Simulation summary

With PBEsol, we obtain for NaLiBF5 [C2/c] (remark: doubtful: the cell and its end members may not have kept one structure) an enthalpy of mixing ΔH_mix from the I41/amd end members Li2BF5 and Na2BF5 of -1.111 meV atom⁻¹.

With HSE06, we obtain for NaLi3B2F10 [C2/m] (remark: doubtful: it includes the strain energy of another functional's geometry) an enthalpy of mixing ΔH_mix from the I41/amd end members Li2BF5 and Na2BF5 of 4.528 meV atom⁻¹.

Calculations on Na3LiB2F10 [C2/m] with PBEsol (remark: doubtful: the cell and its end members may not have kept one structure) yield an enthalpy of mixing ΔH_mix from the I41/amd end members Li2BF5 and Na2BF5 of -2.055 meV atom⁻¹.